## tetragonal nickel aluminum silicide Ni9Al2Si in No. 123, 1.5 GPa
TM results
volume: 11 Å³/atom

## orthorhombic yttrium carbide YC in No. 63
SOGGA11 results
volume: 17 Å³/atom

## monoclinic AsSb5 in No. 8, -2.4% isotropic strain within the (001) plane
rev-vdW-DF2 results
volume: 30 Å³/atom

## MgCdSe2 in P-4m2
r2SCAN meta-GGA results
volume: 28 Å³/atom

## tetragonal Na2CsSbSe4 in No. 121
SCAN+rVV10 results
volume: 33 Å³/atom

## monoclinic GeSi5 in No. 13
GFN1-xTB (tight binding) results
volume: 22 Å³/atom

## rhombohedral Cd3Hg2Se3Te2 in No. 160
SevenNet-0 (machine-learned potential) results
volume: 33 Å³/atom

## tetragonal Cr8Pt intermetallic in No. 139
r2SCAN+rVV10 results
volume: 12 Å³/atom

## MnH2 in I4/mmm, at 10 GPa
rVV10 results
remark: not the ground state
volume: 5 Å³/atom

## orthorhombic sodium lead iodide Na2PbI4 in No. 74, Imma configuration, 62% heteroatomic pairs
PET-OMat-S (machine-learned potential) results
volume: 40 Å³/atom

## monoclinic H4ZnO2F2 in No. 12
vdW-DF results
volume: 9 Å³/atom

## Cd4Hg4Se7Te in Pmm2
Stillinger-Weber (force field) results
volume: 29 Å³/atom

## Fe3AlSiGe in P4/mmm
DFT (PBEsol) results
volume: 11 Å³/atom

## Zn4STe3 in R3m
rMS-RPBEl results
volume: 27 Å³/atom

## hexagonal Mn6NiBi2 intermetallic in No. 189
HISS results
volume: 21 Å³/atom

## rhombohedral TiVWCo9 intermetallic in No. 160, -1.2% isotropic strain within the (11-20) plane
DFT (PBEsol) results
volume: 11 Å³/atom